zirconium bismuth antimonide (Zr6BiSb) [Pm-3], Bi_i^{0}, 32-atom supercell, elemental reference states
functional: DFT-PBEsol
energy of formation: 2.77 eV

Zr-Ru-Al compound ZrRuAl [P-62m], (10-10)-oriented surface, film 21.0 angstroms in thickness
functional: DFT (r2SCAN)
calculated Eg: 0.00 eV

lanthanum uranium arsenide (La3UAs4) [Pm-3m]
functional: DFT-PBEsol
ΔHf: -1.24 eV atom⁻¹

sodium copper fluoride (NaCuF3) [Pnma], (100)-oriented surface, film 11.1 angstroms in thickness
functional: DFT (LDA)
magnetization M: 0.00 μB/atom

Ce-Pd-In compound Ce2Pd2In [P4/mbm], (100)-oriented surface, film 3.8 angstroms in thickness
functional: PBEsol+SOC
density of states within about 0.2 eV of the Fermi energy: 3.618 states/eV per atom
largest local magnetic moment (spin contribution): 0.980 μ_B
largest magnitude of the atomic orbital moment μL: 0.740 μ_B

sodium strontium lanthanum fluoride (NaSrLaF6) [P3], H_i^{0}, 27-atom supercell, elemental reference states
functional: hybrid DFT (HSE06)
remark: doubtful: it includes the strain energy of another functional's geometry
energy of formation: 2.75 eV

Zr2N2Te(11-20) surface [P6_3/mmc], film 3.7 angstroms in thickness
functional: DFT (r2SCAN)
calculated Eg: 1.16 eV

MgZn2WO6 [R3], neutral H interstitial, 40-atom cell
functional: TASK
remark: doubtful: a missing or small moment may come from starting with too little spin, or none
net spin magnetization integrated over the cell: 0.052 μ_B
largest local magnetic moment (spin contribution): 0.055 μ_B

LuPd4 [I4/m]
functional: PET-OMat-S (machine-learned potential)
cell volume per atom: 16.8 Å³/atom

Ti-Pd-In compound Ti2Pd3In [P-3m1], Zr_Ti (next to 3 In, 8 Pd and 3 Ti), on 1 of 12 sublattice sites
functional: hybrid DFT (HSE06)
density of states within about 0.4 eV of the Fermi energy: 0.593 states/eV per atom

cadmium zinc selenide (Cd5Zn2Se7) [R3m], Ag_Cd (site 3 of 5), 6.67% Ag substitution
functional: hybrid DFT (HSE06)
calculated largest spacing between adjacent energy levels near the Fermi level: 1.378 eV
calculated energy gap between occupied and unoccupied states: 0.000 eV

scheelite-type WCaO4, Bi_Ca, on 1 of 8 sublattice sites
functional: DFT (LDA)
remark: doubtful: it includes the strain energy of another functional's geometry
ΔE_sub: 6.44 eV